r²SCAN gives a Si dangling bond (backed by one Ge, one O and one Si) near the interface of HfO2/SiO2 on Si0.5Ge0.5(001) strained to Si (0.7 Å into the Si0.5Ge0.5 from interface 1, the upper (001) face of Si0.5Ge0.5 against SiO2, total charge +1, reaction: Si-H + H in a bond of the channel → bare Si + H2) (remark: one path at one site in one model; the same calculation in HSE06 missed its lab check) an E(initial) − E(neutral DB) − E(H₂, gas) − E(hole at Si₀.₅Ge₀.₅ VBM) of 0.24 eV, an energy of the transition state measured from the separated neutral dangling bond, H₂ gas molecule and hole at the top of the Si₀.₅Ge₀.₅ valence band of 1.03 eV and a final-state energy relative to the isolated neutral dangling bond, gas-phase H₂ and a hole at the Si₀.₅Ge₀.₅ VBM of 0.30 eV.